Calculations on Fe8Co3CaO16 (No. 160) with r2SCAN+U yield a calculated density of 4.89 g/cm3 and a ΔE vs. competing phases of 36 meV atom⁻¹.

With r2SCAN+rVV10, we obtain for VHBr (No. 59) a calculated density of 4.36 g/cm3, a ΔE vs. competing phases of 193 meV atom⁻¹ and a cohesive energy per atom of 3.51 eV atom⁻¹.

Calculations on ordered Sn0.6Ge0.4 (No. 2) with DFT-r2SCAN yield a calculated density of 5.54 g/cm3, a ΔE vs. competing phases of 32 meV atom⁻¹, a cohesive energy per atom of 3.48 eV atom⁻¹ and a DOS at the Fermi level of 0.01 per eV per atom.

Calculations on AlDy2FrO5 (No. 62) with DFT-r2SCAN yield a calculated density of 7.48 g/cm3 and a ΔE vs. competing phases of 169 meV atom⁻¹.

With r2SCAN+rVV10, we obtain for Ga2CoSe3 (No. 164) a calculated density of 5.58 g/cm3, a ΔE vs. competing phases of 65 meV atom⁻¹, a cohesive energy per atom of 3.71 eV atom⁻¹ and a DOS at the Fermi level of 0.15 per eV per atom.

Calculations on GeSi2N4 (No. 122) with DFT-r2SCAN yield a calculated density of 4.34 g/cm3, a ΔE vs. competing phases of 81 meV atom⁻¹ and a cohesive energy per atom of 5.45 eV atom⁻¹.

With r2SCAN+U+rVV10, we obtain for LiVOF3 (P-1) a calculated density of 2.89 g/cm3, a ΔE vs. competing phases of 142 meV atom⁻¹ and a DOS at the Fermi level of 0.33 per eV per atom.

With DFT-r2SCAN, we obtain for GaAgS2 (No. 166) a calculated density of 5.66 g/cm3, a ΔE vs. competing phases of 172 meV atom⁻¹ and a cohesive energy per atom of 3.37 eV atom⁻¹. Measurements on GaAgS2 (chalcopyrite, I-42d) find a density of 4.72 g/cm³ (X-ray).

With r2SCAN+rVV10, we obtain for ordered LaSb0.8P0.2 (No. 194) a calculated density of 6.00 g/cm3, a ΔE vs. competing phases of 83 meV atom⁻¹, a cohesive energy per atom of 5.08 eV atom⁻¹ and a DOS at the Fermi level of 0.05 per eV per atom.

Calculations on Mn3CTe (No. 115) with DFT-r2SCAN yield a calculated density of 6.51 g/cm3, a ΔE vs. competing phases of 219 meV atom⁻¹, a cohesive energy per atom of 3.98 eV atom⁻¹ and a DOS at the Fermi level of 0.24 per eV per atom.

Calculations on InK3As2 (No. 72) with r2SCAN+rVV10 yield a calculated density of 3.21 g/cm3, a ΔE vs. competing phases of -21 meV atom⁻¹ and a cohesive energy per atom of 2.53 eV atom⁻¹.

With DFT-r2SCAN, we obtain for Os3Ta (No. 221) a calculated density of 20.94 g/cm3, a cohesive energy per atom of 8.23 eV atom⁻¹ and a DOS at the Fermi level of 0.966 per eV per atom.

Calculations on Co3TiB (No. 127) with DFT-r2SCAN yield a calculated density of 7.52 g/cm3, a ΔE vs. competing phases of 37 meV atom⁻¹, a cohesive energy per atom of 5.39 eV atom⁻¹ and a DOS at the Fermi level of 0.56 per eV per atom.

Calculations on Fe2SiO3Se (No. 63) with r2SCAN+rVV10 yield a calculated density of 4.08 g/cm3, a ΔE vs. competing phases of 104 meV atom⁻¹ and a cohesive energy per atom of 5.44 eV atom⁻¹.

With DFT-r2SCAN, we obtain for Co5SrP3 (No. 63) a calculated density of 6.70 g/cm3, a ΔE vs. competing phases of 25 meV atom⁻¹, a cohesive energy per atom of 4.55 eV atom⁻¹ and a DOS at the Fermi level of 0.35 per eV per atom.

With r2SCAN+rVV10, we obtain for Bi3Sn2Sc (No. 166) a calculated density of 8.34 g/cm3, a ΔE vs. competing phases of 144 meV atom⁻¹, a cohesive energy per atom of 3.27 eV atom⁻¹ and a DOS at the Fermi level of 0.66 per eV per atom.